Simulation summary

SnPb2Si13 in P-42m by GFN1-xTB (tight binding) → volume 25 Å³ per atom
Pt9AuSn2 in P4/mmm, +3% biaxial strain in the (001) plane by PET-OMat-S (machine-learned potential) → volume 17 Å³ per atom
Cd2Zn4S5Te in P3 by PET-OMat-S (machine-learned potential) → volume 23 Å³ per atom
N3 Ti1 V1 Zr1 in P3m1 by PBEsol → volume 10 Å³ per atom
Ag1 Co4 Ru5 in P4/mmm, +2% uniaxial strain along [100] by PBEsol → volume 13 Å³ per atom
Co3 Cu1 Ta2 in R-3m by PET-OMat-S (machine-learned potential) → volume 13 Å³ per atom
Hf1 Ir1 Li1 Sn1 in F-43m by PET-OMat-S (machine-learned potential) → volume 17 Å³ per atom
MgCu4Sn-type MgYNi4, +2% uniaxial strain along [110] by r2SCAN → volume 14 Å³ per atom